Calculated properties

rock-salt tantalum monocarbide; DFT-PBE (remark: doubtful); average DOS within approximately ±0.4 eV of the Fermi level 0.310 states/eV per atom
BaSrPd4As4 (space group #65); RPBE; average DOS within approximately ±0.4 eV of the Fermi level 0.431 states/eV per atom
VMo2B6 (space group #166); revPBE; average DOS within approximately ±0.4 eV of the Fermi level 0.475 states/eV per atom
bcc chromium metal; DFT-r2SCAN; average DOS within approximately ±0.4 eV of the Fermi level 0.657 states/eV per atom
Pd3Rh (space group #221); r²SCAN+rVV10; average DOS within approximately ±0.4 eV of the Fermi level 1.614 states/eV per atom; mixing energy relative to Pd and Rh in the Fm-3m structure 81.58 meV atom⁻¹
Mg4TlAg3 (space group #229); DFT-r2SCAN; average DOS within approximately ±0.4 eV of the Fermi level 0.257 states/eV per atom; ΔH_mix relative to MgTl (Pm-3m) and MgAg (Pm-3m) 26.17 meV atom⁻¹
Zr3NbC4 (space group #221); DFT-PBEsol (remark: doubtful); average DOS within approximately ±0.4 eV of the Fermi level 0.242 states/eV per atom
Ga4Sb3As (space group P-43m); DFT-PBE; average DOS within approximately ±0.4 eV of the Fermi level 0.041 states/eV per atom; ΔH_mix relative to GaSb (F-43m) and GaAs (F-43m) 19.64 meV atom⁻¹
B2 CdAg; DFT-PBEsol; average DOS within approximately ±0.4 eV of the Fermi level 0.246 states/eV per atom; maximum phonon frequency at Γ (simulation cell) 160.2 cm⁻¹
Ti3RuOs2 (space group #164); DFT (LDA); average DOS within approximately ±0.4 eV of the Fermi level 0.246 states/eV per atom; G_VRH 133.9 GPa; modulus of elasticity (Hill average) 344.8 GPa; maximum phonon frequency at Γ (simulation cell) 304.9 cm⁻¹; ΔH_mix relative to TiOs (Pm-3m) and TiRu (Pm-3m) -0.525 meV atom⁻¹; Poisson's ratio (Voigt–Reuss–Hill average) 0.288
ordered Hf0.5Ti0.5N (space group #123), 1 + 1 superlattice; DFT-PBE; average DOS within approximately ±0.4 eV of the Fermi level 0.425 states/eV per atom; unscreened plasma energy averaged over polarisation directions 7.749 eV; in-plane Drude plasma frequency 7.757 eV; Drude plasma frequency for light polarized along c 7.734 eV; ρ0λ averaged over transport directions 6.380 10⁻¹⁶ Ω m²; basal-plane ρλ 6.411 10⁻¹⁶ Ω m²
CdO (space group Fm-3m); PBE+D3(BJ) (remark: doubtful); average DOS within approximately ±0.4 eV of the Fermi level 0.047 states/eV per atom